Ca4MgSe5 (I4/m) by r2SCAN+rVV10 -> static dielectric constant for point-charge screening 16.5
Bi2OS2 (P4/nmm) by G0W0@r2SCAN (with r2SCAN's spin-orbit coupling added) -> calculated lowest direct energy gap at the G0W0 level including spin–orbit interaction 0.76 eV, calculated difference between the direct and fundamental band gaps (G0W0+SOC) 0.00 eV
NbInGa6Sb8 (F-43m, #216) by r2SCAN+rVV10 -> ΔEf -0.06 eV atom⁻¹
GaSnI4 (C2/m, #12) by DFT (r2SCAN) -> modulus of rigidity (G) 3 GPa, Young's modulus (Y) 9 GPa
Co16OsPt15 (P4/mmm) by DFT (r2SCAN) (remark: the magnetic order is undecided) -> total magnetic moment per atom 1.25 μ_B/atom
Nd4Si2PO8Cl (P21/m, #11), (1 1 0) surface plane by DFT (r2SCAN) (remark: 4f levels left out) -> ionisation potential from a semi-local functional 4.43 eV, semi-local DFT electron affinity (EA) 1.91 eV
KMg6AlGe3O13(OH)F (P-1) by DFT (r2SCAN) -> total magnetic moment per atom 0.00 μ_B/atom
CuVO4 (C2/c, #15) by r2SCAN+U -> calculated density 3.31 g/cm3, energy relative to competing phases 119 meV per atom
MgZnAl2GeTe3 (Pc, #7) by a calculation of effective masses (r2SCAN on HSE06's structure, without spin-orbit coupling) -> smallest principal value of the conduction-band effective mass tensor 0.29 m0, electron effective mass in the heaviest direction 0.52 m0, m*_DOS,e 0.58 m0, CB to CB+1 separation ΔE at the CBM k-point 0.22 eV, minimum interband spacing to the next-higher band over near-edge electron states 0.01 eV, magnitude of the exchange splitting of the conduction band edge 0.00 eV
Ga3SbO6F2 (P-31c) by rev-vdW-DF2 -> volume 13.4 A^3/atom
Ba27O26(O2) (I4/mmm) by an optimally tuned hybrid with spin-orbit coupling -> calculated bandgap energy 4.00 eV
Y2Th4SnSe12 (C2/m, #12) by r2SCAN+rVV10 -> energy relative to competing phases 115 meV per atom
LiAlSi2As4 (I-4, #82) by DFT (r2SCAN) -> volume 21.6 A^3/atom
RuIrSn8 (C222, #21), (1 3 0) surface plane by DFT (r2SCAN) -> surface energy 0.81 J m-2
TiVO4 (Pmma, #51), (1 0 0) surface plane by r2SCAN+rVV10 -> surface energy 0.78 J m-2
Sr2SnO4 (strontium orthostannate) (Cmce, #64), (0 1 0) surface plane by DFT (r2SCAN) -> IP 4.32 eV
KTlI4 (I4mm, #107) by hybrid DFT (HSE06) -> calculated bandgap energy 2.11 eV
CaNi4Zn8 (I4/mmm, #139) by DFT (r2SCAN) -> total magnetic moment per atom 0.00 μ_B/atom
YHfB3Sb (P-6m2) by DFT (r2SCAN) -> total magnetic moment per atom 0.00 μ_B/atom
NaGdSi2N4 (I-4) by DFT (r2SCAN) -> compression modulus 153 GPa
Mo3IrPtB3 (R3m, #160) by DFT (r2SCAN) -> volume 12.6 A^3/atom
Ga2Te3 (digallium tritelluride) (Cc, #9) by DD-r2SCANH with spin-orbit coupling -> DD-r2SCANH minimum direct gap minus fundamental gap 0.17 eV
CaAlSiN3 (CASN) (Cc, #9) by hybrid DFT (HSE06) -> ΔEf -1.39 eV atom⁻¹
MnCo2 (P-3m1, #164) by DFT (r2SCAN) -> ΔEf -0.04 eV atom⁻¹
Ag4SnGe3P4H12I8Br4 (P1) by hybrid DFT (HSE06) -> volume 28.5 A^3/atom
GdGa18B5N24 (P1) by DFT (r2SCAN) -> compression modulus 203 GPa
Ta2Ni5Pd (P4/mmm, #123) by DFT (r2SCAN) -> ΔEf -0.32 eV atom⁻¹
NaCaSn3GeAs4 (Pm, #6) by r2SCAN+rVV10 -> ΔEf -0.45 eV atom⁻¹
Ru2ZrAl (Fm-3m, #225), (1 1 0) surface plane by RPBE -> E_ads(N) from RPBE -1.02 eV
Sr3SiO5 (tristrontium silicate) (I4/mcm, #140) by DFT (r2SCAN) -> calculated density 4.83 g/cm3, energy relative to competing phases 11 meV per atom, cohesive energy 5.91 eV atom⁻¹
Na2CuSb (Cmcm) by r2SCAN+rVV10 -> total magnetic moment per atom 0.00 μ_B/atom
TiMnP (Pnma, #62) by DFT (r2SCAN) -> maximum local magnetic moment 2.33 μB, magnetization 0.61 T, absolute value of the spin polarization at EF 54 %, energy by which FM order is favored over the best competing order 38 meV per magnetic atom